First-principles data

Q: What does hybrid DFT (HSE06) give for a defect pair of a S dopant on a N site and a S dopant on a N site (SN–SN) in wurtzite aluminum nitride (P63mc) (charge -1, spin 1/2, about Cs symmetry, nucleus: N with 4 Al at 1.83 to 1.89 Å, 1.89 Å from the atom with the most spin, mean of 2 alike)?
A: The ¹⁴N isotropic hyperfine coupling constant is 39.2 MHz, the dipolar hyperfine coupling T of ¹⁴N (A∥ = A_iso + 2T) is 2.01 MHz, the quadrupolar coupling constant C_Q for nitrogen-14 is -0.55 MHz, the quadrupole asymmetry parameter is 0.57, the net spin within the atom's Voronoi cell is 0.056 electrons and the s-projected spin magnetization within the atom's PAW sphere is 0.013 electrons.

Q: What does LAK on r2SCAN geometries give for an In atom (with a share of the trapped electrons; neighbours O at 2.15, 2.20, 2.33 and 2.57 Å; nearest metal In at 2.88 Å; 3.06 Å from the defect) at interstitial H (charge -1; as a hydroxyl; nearest metals Ga at 2.4 Å, Ga at 2.8 Å, Zn at 2.8 Å, In at 2.9 Å and In at 3.1 Å) in amorphous phase of In-Ga-Zn-O with 2:3:1 cation stoichiometry (remark: such values missed their lab check, which had only other elements; a learned potential made the glass; it may ionize in a larger cell; metals trap two of the electrons, and in HSE06 such forms are almost never as stable as charge +1; includes a lasting rearrangement of the glass)?
A: The C_Q (e²qQ/h) of ¹¹⁵In is 197 MHz and the η (EFG) is 0.83.

Task: estimate the rev-vdW-DF2 result for Mo(N(CH3)2)4 adsorbed on Mo(321) precovered with 5.4 Al per nm² (1.67 nm² cell).
Answer: shortest interfacial Mo–Al bond, adsorbate Mo to surface Al 2.51 Å, shortest bond between an Mo atom of the adsorbate and an Mo atom of the surface 2.76 Å, shortest interfacial N–Mo bond, adsorbate N to surface Mo 2.21 Å, shortest interfacial N–Al bond, adsorbate N to surface Al 1.95 Å, shortest interfacial C–Mo bond, adsorbate C to surface Mo 2.52 Å and shortest interfacial H–Mo bond, adsorbate H to surface Mo 2.16 Å

Task: estimate the DFT (r2SCAN) result for a Zn atom (neighbours O at 1.98, 2.02, 2.05 and 2.36 Å; H at 1.72 Å; nearest metal Zn at 2.93 Å; 1.72 Å from the defect) at two interstitial H from a split H2 (charge 0; as one H on metal and a hydroxyl; the metals nearest to either H are Zn at 1.7 Å, Zn at 1.8 Å, Zn at 2.2 Å, In at 2.6 Å and In at 2.8 Å) in amorphous phase of In-Ga-Zn-O with 2:1:3 cation stoichiometry (remark: such values missed their lab check; a learned potential made the glass).
Answer: zinc-67 quadrupolar coupling C_Q -7.2 MHz and η (EFG) 0.46

Q: What does harmonic transition-state theory on optB88-vdW//rev-vdW-DF2 give for the reaction TiBr4* → TiBr3* + Br* on Al-terminated γ-TiAl(110) precovered with 8.8 CH3 per nm² (1.37 nm² cell) (remark: the same calculation in rev-vdW-DF2 missed its lab check on clean surfaces' barriers; the surface itself rearranges; the layer rearranges into a lower form than its reference; counts from the reactant's rearranged layer; the top may be too high, as its layer is in a higher form than the reactant's; the search may have missed a lower arrangement of the layer; may include a further rebuilding of the surface; the layer is metastable; only an estimate, as no saddle converged; may be too fast, as any rise to the separated fragments isn't counted)?
A: The 200 °C forward rate constant, log10(k/s⁻¹) is 1.3, the 300 °C forward rate constant, log10(k/s⁻¹) is 3.1 and the 400 °C forward rate constant, log10(k/s⁻¹) is 4.4.

Task: estimate the HISS result for Se on Si's site next to Zn on Si's site in diamond cubic Si (Fd-3m) (net spin 1 μB at charge +1 and 0 μB at charge 0).
Answer: mass-weighted lattice relaxation ΔQ between the +1 and 0 charge states 1.40 amu^½ Å and ΔR_max between charge states +1 and 0 0.09 Å

Q: What does DFT (r2SCAN) give for Zr diffusion along the coincidence interface of Cu(111) with C-terminated 3C-SiC(-1-1-1) (matched at 13:9 surface cells, rotated by 13.9°, SiC strained by -1.4% and -1.4%) (remark: this method missed its lab check; an idealized interface)?
A: The segregation energy relative to the most stable site in bulk Cu (negative = favourable) is -2.07 eV.

Task: estimate the LAK on r2SCAN geometries result for an O atom (bonded to 2 In and 2 Zn; 3.20 Å from the defect) at interstitial H (charge -1; as a hydroxyl; nearest metals In at 2.4 Å, Zn at 2.5 Å, Zn at 2.5 Å, In at 2.6 Å and Zn at 3.4 Å) in amorphous In-Zn-O with In:Zn = 1:2 (remark: such values missed their lab check; a learned potential made the glass; it may ionize in a larger cell; metals trap two of the electrons, and in HSE06 such forms are almost never as stable as charge +1).
Answer: ¹⁷O quadrupolar coupling constant C_Q -2.40 MHz

Task: estimate the HSE06 ΔSCF on r2SCAN geometries result for Ge on Zr's site next to Mg on Zr's site in monoclinic ZrO2 (P21/c) (charge -2, atom: O with 1 Ge at 1.83 Å, 1 Mg at 2.12 Å and 1 Zr at 2.12 Å, 1.8 Å from the defect) (remark: such values missed their lab check).
Answer: O 1s BE shift referenced to the same crystallographic site in the pristine host -0.44 eV and O 1s core-level binding energy shift relative to the average over O sites in the perfect crystal -0.69 eV

Task: estimate the ωB97X-D3(BJ) result for an intermediate in the gas-phase ligand-exchange reaction B(CH2CH3)(CH3)2 + Zn(C2H5)2 → B(CH2CH3)2(CH3) + Zn(C2H5)(CH3) (singlet, with both the old and the new bonds).
Answer: Zn–C distance (bond formed in the reaction) 2.26 Å and Zn–C Mayer BO (bond made in the reaction) 0.28

Task: estimate the PBEsol on r2SCAN geometries result for vacancy-mediated Li diffusion in niobium nitride (P-6m2) (on Nb's site, paired with a vacancy of Nb) (remark: not checked against measurements).
Answer: binding energy of the solute–vacancy pair (positive values mean binding) 0.50 eV

Task: estimate the r2SCAN with HSE06 band edges result for Mn on Al's site in GaAl3P4 (P-43m) (an ordered alloy, in the growth that favours it most, with chemical potentials relative to the elements of -0.71 eV for Mn and -0.98 eV for Al) (remark: the defect may not keep this charge in a larger cell; not checked against measurements).
Answer: defect formation energy ΔH_D,q (q = -2, E_F = E_V) 5.15 eV

Q: What does transition-state theory on r2SCAN+rVV10 give for the reaction CH3Cl(g) → CH3* + Cl* (dissociative adsorption) at two neighbouring atoms of a step's edge (bare C and bare C) on 4H-SiC(0001) with single-bilayer steps and hydrogen passivation everywhere but the reaction site (2.62 nm² cell) (remark: this method missed its lab check on barriers; a higher saddle may lie on the way; a spin crossing wasn't calculated)?
A: The log₁₀ of the rate of crossing the barrier from the gas, per free site, in s⁻¹, at p = 1 Torr and T = 1100 °C is -1.3, the log₁₀ of the rate of crossing the barrier from the gas, per free site, in s⁻¹, at p = 1 Torr and T = 1350 °C is -0.5 and the log₁₀ of the rate of crossing the barrier from the gas, per free site, in s⁻¹, at p = 1 Torr and T = 1600 °C is 0.0.

Q: What does LAK on r2SCAN geometries give for an O atom (bonded to 4 Zn; 3.04 Å from the defect) at interstitial H (charge -1; as H on metal; nearest metals Zn at 1.6 Å, Zn at 1.9 Å, In at 2.2 Å, Zn at 3.0 Å and Zn at 3.1 Å) in amorphous In-Zn-O with In:Zn = 1:3 (remark: such values missed their lab check; a learned potential made the glass; usually not the lowest form at this charge)?
A: The ¹⁷O quadrupolar coupling constant C_Q is 2.14 MHz.

Q: What does r2SCAN ΔSCF on r2SCAN+rVV10 geometries give for a surface O atom (bonded to Ru, and to Si of the adsorbate; 0.8 Å above the adsorbate-free surface's top heavy atom) beside reacted SiH2(NHtBu)2 (split into C8H20N2Si (on O and Ru) and 2 × H (on Ru)) on Ru(0001)-p(2×2)-O (θ = 1/4, hcp sites) (coverage 0.57 per nm²) (remark: its lab check passed, but had no case like this; other products may be lower)?
A: The O 1s binding energy (referenced to the Fermi level, calibrated to one measured line) is 529.24 eV.

Q: What does r2SCAN+rVV10 on rev-vdW-DF2 geometries give for an ordered monolayer of the alkyne C20H38 (R-C≡CH → RCC* + ½ H2, R = octadecyl) on bare Co(0001) surface (remark: this kind of calculation missed its lab check)?
A: The grafting density σ with minimum energy per molecule (σ = 3.81, 4.76 or 5.44) is 3.81 molecules/nm².